DFT results

a-InGaZnO4 obtained at a quenching rate of 270 K ps⁻¹, O atom (neighbours Ga at 1.81 Å (which has 4 O), Ga at 1.82 Å (4 O), Zn at 2.00 Å (4 O); 2.37 Å from the defect) at an O vacancy (charge +2; the missing O was bonded to 1 In, 1 Ga and 1 Zn; nearest metals Zn at 2.0 Å, In at 2.3 Å, Ga at 2.5 Å, Zn at 3.1 Å and In at 3.3 Å) by LAK ΔSCF on r2SCAN geometries (remark: not checked against measurements; a learned potential made the glass; without the cell's charged background, about 0.2 eV higher per unit of positive charge) => core-electron binding energy shift ΔCEBE of O 1s from the O mean in the defect-free film 1.04 eV
anatase TiO2 (I4_1/amd, no. 141), substitutional F impurity at the O site, charge +1, atom: O with 3 Ti at 1.82 to 2.03 Å, 3.8 Å from the defect by PBEsol ΔSCF on r2SCAN geometries (remark: such values missed their lab check) => ΔBE(O 1s) vs. defect-free bulk 0.37 eV